First-principles data

Crystal & Space group & Theory & Remark & Formation energy from the elements [eV atom⁻¹] \\
\hline
Ni$_6$Co$_5$Pt & Pm, #6 & HSE06 hybrid DFT & doubtful: it includes the strain energy of another functional's geometry & -0.12 \\
SrBi2O4 & C2/m & MACE-MPA-0+D3(BJ) (machine-learned potential) & - & -1.94 \\
K$_3$NaAu$_2$Bi$_2$ & Pm, #6 & DFT-LDA & doubtful: it includes the strain energy of another functional's geometry & -0.39 \\
Mg2SeTe & I-42d & r2SCAN meta-GGA & - & -1.25 \\
Ni$_3$Co & P6$_3$/mmc, #194 & GGA-PBEsol & - & 0.02 \\
CaMg$_2$S$_3$ & Immm, #71 & SCAN+rVV10 & doubtful: it includes the strain energy of another functional's geometry & -1.96 \\
HfTiGe & P$\bar{6}$2m, #189 & GGA-PBEsol & - & -0.76 \\
MgSbAs & Cmc2$_1$, #36 & HSE06 hybrid DFT & doubtful: it includes the strain energy of another functional's geometry & -0.27 \\
Mg$_4$RhPd$_2$Au & R$\bar{3}$m, #166 & HSE06 hybrid DFT & doubtful: it includes the strain energy of another functional's geometry & -0.74 \\
Mg$_2$Zn$_4$In$_3$GaO$_{12}$ & Pm, #6 & GGA-PBEsol & - & -1.72 \\
Sn$_2$Ge$_2$Si$_9$C & Cm, #8 & r²SCAN+rVV10+SOC & doubtful: it includes the strain energy of another functional's geometry & 0.18 \\
LiNi$_2$Cu$_9$ & P$\bar{3}$m1, #164 & r2SCAN meta-GGA & - & 0.00 \\